Calculations on the reaction Si2H6(g) + H* → Si2H5* + H2(g) (exchange with a surface group; the molecule's Si atom gives one of its own H atoms to the leaving group, and takes the surface's) at a surface Si atom on H:Si(111) surface (slab area 1.15 nm² per cell) with transition-state theory on HSE06-D3(BJ)//r2SCAN+rVV10 with a ωB97M-V cluster correction (remark: not checked against measurements) yield a log10(k_f/s⁻¹) at 800 °C starting from the adsorbed pre-reaction complex of 3.6.

With r2SCAN+rVV10, we obtain for the etch step (*O)3Si(OH) + HCl(g) → (*O)2SiCl(OH) + *OH (HCl breaking the Si-O back bond) on amorphous SiO2 with 2.1 OSiMe3 and 2.1 OH per nm² (at the Si that starts bonded to O at 1.61, O at 1.61, O at 1.62 and O at 1.65 Å, whose 1.65 Å bond breaks, 1.45 nm² cell) (remark: one patch of a glass that a learned potential made; one site of one small amorphous model; the reference surface relaxed to a lower form; charges from the smooth valence density) a sum of the Bader charges of the atoms from the gas phase at the TS of -0.04 e and a net Bader charge on the atoms originating from the gas, with the products adsorbed of -0.08 e.